Calculated properties

formula  space group  case  measured  theory  result
ZnMgSi2O6  R3, #146  +1.5% biaxial strain in the (10-10) plane, other dimensions held  -  DFT-PBEsol  strain energy 5.127 meV per atom; average in-plane stress (tensile positive) 6.387 GPa
Bi2PbMg  P4/mmm, #123  -  -  DFT (LDA)  electronic density of states near the Fermi level (within about 0.2 eV) 0.485 states/eV per atom; average band velocity magnitude at EF 9.794 10⁵ m/s
Fe6AlBiN2  Fm-3m  -  -  hybrid DFT (HSE06)  largest local spin magnetic moment μ_spin 2.431 μB
SnPb2Se4  Ama2, #40  -  -  AM05  mean atomic volume 29.0 A^3/atom
rhombohedral Al4C3  -  -1.2% uniaxial strain along [1-100]  unstrained Al4C3 (R-3m): band gap = 3.0 eV (approximate value)  DFT-PBE  calculated band gap 1.18 eV
InCo2Sb  P2_1, #4  -  -  DFT (r2SCAN)  shortest center-to-vertex distance in the Co coordination polyhedron 2.498 angstrom; maximum distance from Co to its first-shell neighbors 3.281 angstrom
Cu2Co2AsSb  P4mm  +0.75% uniaxial strain along [110]  -  DFT-PBE  mean atomic volume 14.6 A^3/atom
galena (PbS)  Fm-3m, #225  +0.75% biaxial strain in the (001) plane  unstrained PbS (cubic, Fm-3m): density = 7.6 g/cm³ (298 K)  DFT-PBE  ρ_calc 7.252 g cm⁻³; mean NN distance 2.996 angstrom; shortest center-to-vertex distance in the Pb coordination polyhedron 2.996 angstrom; maximum distance from Pb to its first-shell neighbors 3.024 angstrom; out-of-plane strain normal to (001) -0.177 %